Simulation summary

PBE0-D3(BJ) gives the gas-phase reaction InCl2(OPh) → InCl2 + OPh a length of the In-O bond to the dissociating ligand before dissociation of 1.974 angstrom, a sum of Wiberg-Mayer bond orders to the leaving ligand of 0.73, a relaxed bond force constant k_relaxed for the bond that dissociates of 290 N/m, an atoms-in-molecules (AIM) charge on the leaving ligand in the reactant of -0.61 e and a vertical bond dissociation energy, electronic energy only of 242 kJ mol⁻¹.
PBE0-D3(BJ) predicts that the gas-phase reaction InCl2(OEt) → InCl2 + OEt has a length of the In-O bond to the dissociating ligand before dissociation of 1.961 angstrom, a sum of Wiberg-Mayer bond orders to the leaving ligand of 0.80, a relaxed bond force constant k_relaxed for the bond that dissociates of 311 N/m, an atoms-in-molecules (AIM) charge on the leaving ligand in the reactant of -0.57 e and a vertical bond dissociation energy, electronic energy only of 284 kJ mol⁻¹.
PBE0-D3(BJ) gives the gas-phase reaction InH2(OiPr) → InH2 + OiPr a length of the In-O bond to the dissociating ligand before dissociation of 1.987 angstrom, a sum of Wiberg-Mayer bond orders to the leaving ligand of 0.81, a relaxed bond force constant k_relaxed for the bond that dissociates of 292 N/m, an atoms-in-molecules (AIM) charge on the leaving ligand in the reactant of -0.65 e and a vertical bond dissociation energy, electronic energy only of 342 kJ mol⁻¹.
PBE0-D3(BJ) gives the gas-phase reaction In(thd) → In + thd (thd: 2,2,6,6-tetramethyl-3,5-heptanedionato) a length of the In-O bond to the dissociating ligand before dissociation of 2.225 angstrom, a sum of Wiberg-Mayer bond orders to the leaving ligand of 0.86, an atoms-in-molecules (AIM) charge on the leaving ligand in the reactant of -0.75 e and a vertical bond dissociation energy, electronic energy only of 443 kJ mol⁻¹.
PBE0-D3(BJ) gives the gas-phase reaction In(acac)3 → In(acac)2 + acac (acac: acetylacetonato) a length of the In-O bond to the dissociating ligand before dissociation of 2.139 angstrom, a sum of Wiberg-Mayer bond orders to the leaving ligand of 0.80, an atoms-in-molecules (AIM) charge on the leaving ligand in the reactant of -0.70 e and a vertical bond dissociation energy, electronic energy only of 433 kJ mol⁻¹.
PBE0-D3(BJ) predicts that the gas-phase reaction InMe2(OMe) → InMe2 + OMe has a length of the In-O bond to the dissociating ligand before dissociation of 2.006 angstrom, a sum of Wiberg-Mayer bond orders to the leaving ligand of 0.75, a relaxed bond force constant k_relaxed for the bond that dissociates of 267 N/m, an atoms-in-molecules (AIM) charge on the leaving ligand in the reactant of -0.69 e and a vertical bond dissociation energy, electronic energy only of 343 kJ mol⁻¹.
PBE0-D3(BJ) gives the gas-phase reaction InCl3(thf) → InCl3 + THF (thf: tetrahydrofuran) a length of the In-O bond to the dissociating ligand before dissociation of 2.225 angstrom, a sum of Wiberg-Mayer bond orders to the leaving ligand of 0.31, a relaxed bond force constant k_relaxed for the bond that dissociates of 96 N/m, an atoms-in-molecules (AIM) charge on the leaving ligand in the reactant of 0.09 e and a vertical bond dissociation energy, electronic energy only of 127 kJ mol⁻¹.
PBE0-D3(BJ) predicts that the gas-phase reaction InMe2(OSiH3) → InMe2 + OSiH3 has a length of the In-O bond to the dissociating ligand before dissociation of 2.017 angstrom, a sum of Wiberg-Mayer bond orders to the leaving ligand of 0.69, a relaxed bond force constant k_relaxed for the bond that dissociates of 246 N/m, an atoms-in-molecules (AIM) charge on the leaving ligand in the reactant of -0.73 e and a vertical bond dissociation energy, electronic energy only of 437 kJ mol⁻¹.
PBE0-D3(BJ) predicts that the gas-phase reaction InCl2(acac) → InCl2 + acac (acac: acetylacetonato) has a length of the In-O bond to the dissociating ligand before dissociation of 2.092 angstrom, a sum of Wiberg-Mayer bond orders to the leaving ligand of 0.90, an atoms-in-molecules (AIM) charge on the leaving ligand in the reactant of -0.62 e and a vertical bond dissociation energy, electronic energy only of 425 kJ mol⁻¹.
PBE0-D3(BJ) gives the gas-phase reaction In(OH)3 → In(OH)2 + OH a length of the In-O bond to the dissociating ligand before dissociation of 1.974 angstrom, a sum of Wiberg-Mayer bond orders to the leaving ligand of 0.80, a relaxed bond force constant k_relaxed for the bond that dissociates of 309 N/m, an atoms-in-molecules (AIM) charge on the leaving ligand in the reactant of -0.61 e and a vertical bond dissociation energy, electronic energy only of 347 kJ mol⁻¹.